DFT results

According to r2SCAN, Sn2Ge4SiC (space group Fmm2) (+2.4% uniaxial strain along [001]) has a cell parameter a of 7.817 Å, a lattice parameter b of 7.910 Å, a unit-cell parameter c of 11.46 Å, a density ρ of 5.325 g/cm^3, an average nearest-neighbor distance of 2.267 Å and a min. C–1NN distance of 2.069 Å. According to HSE06, Sc4SbGaN2 (space group P-6m2) has an enthalpy of formation of -1.34 eV atom⁻¹. According to r2SCAN, Cu<sub>2</sub>FeCl<sub>4</sub> (space group I-42m, #121) has a net magnetization of 0.00 μB/atom. At the LDA level, magnesium oxide (MgO) (space group Fm-3m, #225) (+1.5% shear strain between [001] and [110]) shows a calculated VBM–CBM gap of 4.98 eV. When unstrained MgO (Fm-3m) is measured, the band gap is 8.0 eV (probably optical gap). According to r2SCAN, TaHfInC (space group P-3m1, #164) has an electrical resistivity at 300 K of 39.4 uOhm cm. At the r2SCAN level, ordered ZnS<sub>0.6</sub>Se<sub>0.4</sub> (space group I-4m2, #119) (remark: without LO-TO splitting) shows a highest Γ-point phonon frequency of 325 cm^-1. At the r2SCAN+D4 level, CdZn<sub>5</sub>S<sub>4</sub>Se<sub>2</sub> (space group P3m1, #156) (+2.25% shear strain between [11-20] and [1-100]) shows a calculated VBM–CBM gap of 1.29 eV. At the GW (G₀W₀@PBE) level, CdZn2S3 (space group I-4m2) (+1.5% biaxial strain in the (001) plane) shows a calculated VBM–CBM gap of 2.62 eV. At the PET-OMat-S (machine-learned potential) level, YRhP (space group P-62m) shows a volume per atom of 17.2 Å^3/atom. According to WC, Mg6Al2N (space group Fm-3m) has an enthalpy of formation of -0.19 eV atom⁻¹. At the r2SCAN level, Ti<sub>2</sub>Ru<sub>4</sub>NiAl<sub>3</sub> (space group P4mm, #99) shows an average DOS within approximately ±0.2 eV of the Fermi level of 0.431 states/eV per atom. At the vdW-DF2 level, gold difluoride (AuF<sub>2</sub>) (space group Cmce, #64) (-2% uniaxial strain along [001]) shows an average DOS within approximately ±0.2 eV of the Fermi level of 0.623 states/eV per atom, a ΔE vs. the undeformed cell of 0.362 meV/atom and an axial stress under uniaxial loading (tensile positive) of -0.265 GPa.